compound & case & functional & remark & result \\
\hline
reduced-density amorphous InGaZnO₄ (ρ = 5.24 g cm⁻³) & Ga atom (bonded to 4 O; 3.85 Å from the defect) at an O vacancy holding one H (charge +1; as H on metal; the missing O was bonded to 2 Ga and 2 Zn; nearest metals Ga at 1.8 Å, Ga at 1.9 Å, Zn at 2.6 Å, Zn at 3.3 Å and Zn at 3.6 Å) & LAK on r2SCAN geometries & such values missed their lab check; a learned potential made the glass & quadrupole interaction constant C_Q of the ⁷¹Ga nucleus 16.4 MHz \\
gallium zinc oxide (amorphous, 1 Ga per 1 Zn) & Ga atom (bonded to 4 O at 1.81 to 1.91 Å), pristine, quenched model 2 & HSE06 on r2SCAN geometries & such values missed their lab check; a learned potential made the glass & quadrupole interaction constant C_Q of the ⁷¹Ga nucleus 16.8 MHz \\
amorphous Ga-Zn oxide (Ga:Zn = 2:1) & Ga atom (bonded to 5 O; 3.54 Å from the defect) at an O vacancy (charge +2; the missing O was bonded to 1 Ga and 2 Zn; nearest metals Ga at 1.9 Å, Zn at 2.9 Å, Ga at 2.9 Å, Zn at 3.0 Å and Zn at 3.1 Å) & DFT (r2SCAN) & such values missed their lab check; a learned potential made the glass & quadrupole interaction constant C_Q of the ⁷¹Ga nucleus 11.3 MHz; asymmetry parameter η of the electric field gradient tensor 0.81 \\
amorphous oxide with a metal composition of In:Ga:Zn = 5:1:3 & Ga atom (bonded to 5 O; 2.71 Å from the defect) at interstitial H (charge -1; as a hydroxyl; nearest metals In at 2.4 Å, In at 2.6 Å, In at 2.6 Å, Ga at 2.7 Å and In at 3.0 Å) & HSE06 on r2SCAN geometries & such values missed their lab check; a learned potential made the glass; the structure isn't a minimum in HSE06; it may ionize in a larger cell; metals trap two of the electrons, and in HSE06 such forms are almost never as stable as charge +1 & quadrupole interaction constant C_Q of the ⁷¹Ga nucleus -20.4 MHz \\
amorphous Ga₂O₃ (a-Ga₂O₃) & Ga atom (bonded to 4 O at 1.80 to 1.89 Å) (the higher in coupling of 2 such), pristine, quenched model 3 & r2SCAN with semicore states & such values missed their lab check; a learned potential made the glass & quadrupole interaction constant C_Q of the ⁷¹Ga nucleus 26.6 MHz \\
amorphous oxide with a metal composition of In:Ga:Zn = 1:3:2 & Ga atom (bonded to 4 O; 2.78 Å from the defect) at an O vacancy holding one H (charge +1; as H on metal; the missing O was bonded to 1 In and 3 Ga; nearest metals Ga at 1.6 Å, Ga at 2.3 Å, In at 2.4 Å, Ga at 2.5 Å and Ga at 3.1 Å) & LAK on r2SCAN geometries & such values missed their lab check; a learned potential made the glass & quadrupole interaction constant C_Q of the ⁷¹Ga nucleus 14.2 MHz \\
indium gallium oxide (amorphous, 1 In per 5 Ga) & Ga atom (bonded to 4 O and 1 H; to 5 O without the defect; 1.87 Å from the defect) at an O vacancy holding one H (charge +1; as H on metal; the missing O was bonded to 3 Ga; nearest metals Ga at 1.9 Å, Ga at 2.1 Å, Ga at 2.3 Å, In at 3.0 Å and Ga at 3.4 Å) & HSE06 on r2SCAN geometries & such values missed their lab check; a learned potential made the glass & quadrupole interaction constant C_Q of the ⁷¹Ga nucleus -29.8 MHz \\
amorphous oxide with a metal composition of In:Ga:Zn = 3:1:2 & Ga atom (bonded to 4 O at 1.80 to 1.87 Å), pristine, quenched model 3 & HSE06 on r2SCAN geometries & such values missed their lab check; a learned potential made the glass & quadrupole interaction constant C_Q of the ⁷¹Ga nucleus 10.2 MHz \\